Calculated properties

| Formula | Case | Functional | Remark | Result |
|---|---|---|---|---|
| RuSi(110) (CsCl type, Ru/Si-terminated): cyclo[CH2CH2CH2CH2CH2CH]* → cyclo[CH2CH2CH2CH2CHCH]* + H* | - | rev-vdW-DF2 | this method missed its lab check | intrinsic activation energy of the surface step, from the adsorbed reactant 0.87 eV |
| surface reaction Ni(CH2CHCH2)2* → Ni(CH2CHCH2)(CH2CHCH)* + H* on the Ni-terminated δ-Ni2Si(100) surface (axes b < a < c) | - | r2SCAN+rVV10//rev-vdW-DF2 | the same calculation in rev-vdW-DF2 missed its lab check | intrinsic activation energy of the surface step, from the adsorbed reactant 0.59 eV; transition-state energy relative to the gas-phase reactant -2.61 eV |
| dissociation of adsorbed BH2 into adsorbed BH and H on Mo(321) | - | optB88-vdW//rev-vdW-DF2 | the same calculation in rev-vdW-DF2 missed its lab check | intrinsic activation energy of the surface step, from the adsorbed reactant 0.37 eV |
| reaction Hdmpd* → dmpd* + H* on Ru(0001) | Hdmpd: 2,4-dimethyl-1,3-pentadiene, dmpd: 2,4-dimethylpentadienyl | r2SCAN+rVV10//rev-vdW-DF2 | the same calculation in rev-vdW-DF2 missed its lab check | intrinsic activation energy of the surface step, from the adsorbed reactant 0.45 eV; transition-state energy relative to the gas-phase reactant -2.55 eV |